Computed values

[DFT-LDA] stannite Cu2HgSiTe4 [I-42m], B substituting for Si, 1 in 4 (remark: doubtful: it includes the strain energy of another functional's geometry): substitutional energy = 0.96 eV
[DFT (PBE)] fcc platinum, substitutional Ru atom (Ru_Pt), 1 in 27: substitutional energy = 0.16 eV
[DFT (PBE)] orthorhombic PbFCl [Pmmn, #59], Se substitutional on F (Se_F), under -2% of biaxial strain in the (100) plane, 1 in 8 (remark: doubtful: it includes the strain energy of another functional's geometry): substitutional energy = 5.86 eV
[optB88-vdW] rhombohedral WSiC2 [R3m, #160], Al substitutional on Si (Al_Si), 1 in 7 (remark: doubtful: it includes the strain energy of another functional's geometry): substitutional energy = -0.40 eV
[DFT (PBEsol)] trigonal NiAl2 [P-3m1, #164], Sn substitutional on Al (Sn_Al), 1 in 18: substitutional energy = 0.86 eV
[r2SCAN meta-GGA] monoclinic MgCd2Se3 [P21, #4], Sb substitutional on Mg (Sb_Mg), 1 in 4: substitutional energy = 4.15 eV
[DFT (PBEsol)] tetragonal BaSrHfZrO6 [P4/mmm, #123], In substitutional on Zr (In_Zr), 1 in 4: substitutional energy = 7.63 eV
[r2SCAN meta-GGA] NiTe2 [Pa-3], Cr substituting for Ni, 1 in 8 (remark: doubtful): substitutional energy = -0.02 eV
[r2SCAN meta-GGA] MgAgAs-type ScAuSn, Bi substitutional on Sn (Bi_Sn), 1 in 8 (remark: doubtful: it includes the strain energy of another functional's geometry): substitutional energy = 0.96 eV
[DFT (PBEsol)] monoclinic TiTaSi4 [C2, #5], As substitutional on Si (As_Si) (site 1 of 4), 1 in 20: substitutional energy = 1.06 eV
[DFT (PBEsol)] rhombohedral Cd2SnGeO6 [R3, #146], Sb substitutional on Ge (Sb_Ge), 1 in 4: substitutional energy = 0.97 eV
[DFT (PBEsol)] cubic RuCuAl [F-43m, #216], Ga substitutional on Al (Ga_Al), 1 in 8: substitutional energy = 0.28 eV
[r2SCAN meta-GGA] rhombohedral ordered Ge0.1Si0.9 [R3m, #160], As substitutional on Si (As_Si) (site 5 of 9), 1 in 36: substitutional energy = 0.43 eV
[DFT (PBEsol)] Ga3PAsSb [P3m1], Te substituting for Sb, 1 in 4 (remark: doubtful): substitutional energy = 0.04 eV
[PET-MAD-S 1.6 (machine-learned potential)] hexagonal NbWTe4 [P-6m2, #187], Sb substitutional on Nb (Sb_Nb), 1 in 4 (remark: doubtful: it includes the strain energy of another functional's geometry): substitutional energy = 2.63 eV
[SevenNet-0+D3(BJ) (machine-learned potential)] rhombohedral K2TaNbO6 [R3m, #160], Zr substitutional on Nb (Zr_Nb), 1 in 4: substitutional energy = -0.69 eV